MoV$_4$C$_4$ (I4/m) was studied in r2SCAN, where its net spin moment equals 0.00 μB/atom.